Computed values

## NbHf2Al4C6 [R-3m, rhombohedral], W_Hf defect, 1/8 substitution
r2SCAN meta-GGA results
lattice parameter a: 3.283 Å
unit-cell edge length c: 48.38 Å
⟨d_NN⟩ (dopant site, 6-fold coordination): 2.284 Å
relative change in mean atomic volume: -0.760 %

## PbAgDy [P6_3mc, hexagonal]
CHGNet 0.3.0 (machine-learned potential) results
V/N: 25.1 A^3/atom

## RhAsP [P2_1/c, monoclinic]
LAK results
direction-averaged hole mass m_h (harmonic mean): 0.276 m_0

## AlNi6Ti [P4/mmm, tetragonal]
PET-OMat-S (machine-learned potential) results
V/N: 11.4 A^3/atom

## LaRh2PtB [P4/mmm], neutral N interstitial, 30-atom cell, from the pure elements
optB88-vdW results
remark: doubtful: it includes the strain energy of another functional's geometry
E_f: 1.30 eV

## NiTe [R3m, rhombohedral]
r2SCAN+D3(BJ) results
near-Fermi-level density of states (DOS, window half-width ≈ 0.2 eV): 0.644 states/eV per atom
average Fermi velocity: 5.083 10⁵ m/s

## La6CuSe5 [C2/m], (010) surface, 19.1 Å film
DFT (PBEsol) results
surface energy γ: 0.97 J/m²

## RuPuB4 [Cmmm, orthorhombic]
HSE06 hybrid DFT results
remark: not the ground state
near-Fermi-level density of states (DOS, window half-width ≈ 0.4 eV): 0.120 states/eV per atom
spin polarization near E_F: 25.53 %
maximum atom-resolved spin moment: 4.406 μ_B

## ZnO [R3m, rhombohedral], neutral V_Zn defect (site 2 of 3), O-rich limit, 24-atom supercell
MACE-MPA-0+D3(BJ) (machine-learned potential) results
E_f: 1.98 eV

## ThNF(10-10) surface [R-3m, rhombohedral], thickness t = 3.4 Å
r2SCAN+SOC results
IP: 4.81 eV

## H2CuFe2As2O10 [P-1, triclinic], neutral Cu_i defect, 34-site supercell, all Δμ = 0 relative to the elemental phases
vdW-DF-cx results
remark: not the ground state; doubtful: it includes the strain energy of another functional's geometry
E_f: 0.11 eV

## TiPtNiZn [I-4m2], (100) surface, 7.6 Å film
r2SCAN meta-GGA results
near-Fermi-level density of states (DOS, window half-width ≈ 0.2 eV): 0.723 states/eV per atom

## Cs3H2F [Immm], (001) surface, 6.5 Å film
HSE06 hybrid DFT results
surface energy γ: 0.23 J/m²

## Pb4S3Se [P2/m, monoclinic], neutral V_S defect (site 1 of 3), 32-atom simulation cell
r2SCAN+rVV10 results
mean radial shift ⟨Δr⟩ of the defect's first neighbours (negative if inward): -0.091 Å
maximum host-atom displacement Δr_max: 0.243 Å

## AgBaSF(100) surface [P4/nmm, tetragonal], thickness t = 16.8 Å
HISS results
calculated E_g (direct): 2.784 eV

## Al4Rh3(0001) surface [R-3m, rhombohedral], thickness t = 20.2 Å
DFT (PBEsol) results
workfunction: 4.50 eV